Ba3Br5F (Amm2) | r2SCAN+rVV10, for one domain at 0 K | size of the longitudinal piezoelectric coefficient d along c 20.7 pC/N
RbPd2Sb2 (C2/m) | phonons alone in r2SCAN, at 300 K | mean free path of electrons at 300 K in r2SCAN 6.4 nm
SrAsBr (P21/m) | r2SCAN+rVV10 | volume 26.8 Å³/atom
RhYSr3O6 (R-3c) | r2SCAN | lattice thermal conductivity in its best direction at 300 K by the Boltzmann equation in r2SCAN 8.49 W/(m K) | free path beyond which half of the heat is carried at 300 K by the Boltzmann equation in r2SCAN 22.0 nm | mean lattice thermal conductivity with one isotope of each element at 300 K by the Boltzmann equation in r2SCAN 6.00 W/(m K) | share of the heat-carrying phonons' scattering that is by four-phonon collisions at 300 K by the Boltzmann equation in r2SCAN 6 %
KF3 (R-3m) | r2SCAN, of the electrons alone | birefringence 0.656 | refractive index 1.601
CdPt2Li (P4/mmm) | r2SCAN | volume 14.9 Å³/atom
NbCsB2O6 (Pmn21) | r2SCAN | electronic permittivity 3.23 | lowest optical vibration at Γ 21 cm⁻¹ | highest vibration at Γ, with the longitudinal shift 1523 cm⁻¹
PdNaPCl6 (P1) | evGW0 | calculated band gap 4.68 eV
Ba4HgCdAs4 (Cm) | r2SCAN | energy of formation -1.12 eV/atom
FeCeB4 (Cmmm) | r2SCAN | density 6.59 g/cm³ | energy above competing phases 48 meV/atom | cohesive energy 6.07 eV/atom | states at Fermi level 0.24 per eV per atom
InBeCsF4 (Pnma) | r2SCAN+rVV10 | density 4.56 g/cm³ | energy above competing phases 65 meV/atom | cohesive energy 4.48 eV/atom
Pt2Be3 (I4/mmm) | r2SCAN+rVV10 | net moment 0.00 μB/atom